r2SCAN ΔSCF on r2SCAN+rVV10 geometries predicts that an O atom (bonded to C) of intact adsorbed CO on bare AlN(10-10) surface (coverage 1.08 per nm²) (remark: not checked against measurements) has an initial-state component of the O 1s binding energy shift with respect to O bound to C in gaseous CO of 0.44 eV.
r2SCAN ΔSCF on r2SCAN+rVV10 geometries predicts that an O atom (in C5MoO5; bonded to C; one of 3 alike) of the adsorbed product of the step Mo(CO)6 → Mo(CO)5* + CO* on clean W(110) surface (coverage 0.88 per nm²) (remark: not checked against measurements; the product may have lower forms) has an initial-state part of the O 1s shift (relative to O bonded to C in gaseous hexacarbonylmolybdenum, after adding the adsorbate-free surface's work function) of -0.21 eV.